DFT results

crystal & system & theory & remark & result \\
\hline
oxygen vacancy near the a-Al2O3/a-InGa3Zn2O8 interface & 0.8 Å into the amorphous InGa3Zn2O8 from interface 2, total charge +2, reaction: H in the O vacancy + H on a nearby anion → the vacancy + H2 & r2SCAN meta-GGA & one path at one site in one model; the reactants have a lower arrangement; not checked against measurements & forward activation energy 0.58 eV; reaction energy -0.54 eV \\
a Ga dangling bond (backed by three N) near the interface of SiO2 on the polar faces of GaN & 0.7 Å into the GaN from interface 1, the Ga face, (0001), of GaN against SiO2, total charge 0, reaction: Ga• + H2 → Ga-H + H & LC-ωPBE & one path at one site in one model; the released atom ends up bonded, not free; more than one step, with one saddle converged; the reactants have a lower arrangement; not checked against measurements & forward activation energy 0.62 eV \\
As_2O≡Ga• centre near the interface of Al2O3 on Ga-terminated GaAs(001) & 0.8 Å into the GaAs from interface 1, the upper cation-terminated (001) face of GaAs against Al2O3, total charge 0, reaction: Ga• + H2O → Ga-OH + H & r2SCAN meta-GGA & one path at one site in one model; the released atom ends up bonded, not free; an end point may not be fully relaxed; the path dips below its start; not checked against measurements & forward activation energy 0.66 eV \\
V_O near an interface of Hf0.5Zr0.5O2/SiO2/Si(001) & 0.1 Å into the amorphous SiO2 from interface 2, the first interface of SiO2 with Hf0.5Zr0.5O2, total charge 0, reaction: the O vacancy + H2 → 2 H on its cations & HISS & one path at one site in one model; not checked against measurements & forward activation energy 0.51 eV; reverse barrier 2.82 eV; reaction energy -2.31 eV \\
near-interface N-Ga3 dangling bond for Al2SiO5 on GaN(0001) & 1.1 Å into the GaN from interface 2, the N face, (000-1), of GaN against Al2SiO5, total charge 0, reaction: among the atoms of N• + H2, a step that breaks N-H and forms N-H & LC-ωPBE & one path at one site in one model; a more direct path may be much lower; the dangling bond's spin starts on another atom; not checked against measurements & forward activation energy 0.80 eV; reverse barrier 0.80 eV \\
Si dangling bond (backed by two Si and one O) near the interface of SiO2 on Si(001) (model 3) & 0.7 Å into the Si from interface 2, total charge 0, reaction: Si• + H2O → Si-OH + H & HSE06 hybrid DFT & one path at one site in one model; the released atom ends up bonded, not free; an end point may not be fully relaxed; more than one step, with one saddle converged; not checked against measurements & forward activation energy 0.04 eV \\
a Si dangling bond (backed by two Si and one Ge) near the interface of SiO2 on Si0.5Ge0.5(001) strained to Si & 0.8 Å into the Si0.5Ge0.5 from interface 2, total charge 0, reaction: Si• + H2O → Si-OH + H & RPBE & one path at one site in one model; the released atom ends up bonded, not free; not checked against measurements & forward activation energy 1.04 eV; reverse barrier 1.60 eV; reaction energy -0.55 eV \\
an O vacancy near the interface of Al2O3 on Si(001) & 1.4 Å into the amorphous Al2O3 from interface 1, the upper (001) face of Si against Al2O3, total charge +1, reaction: H in the O vacancy → the vacancy + H on a nearby anion & r2SCAN meta-GGA & one path at one site in one model; not checked against measurements & forward activation energy 2.49 eV; reverse barrier 0.08 eV; reaction energy 2.41 eV \\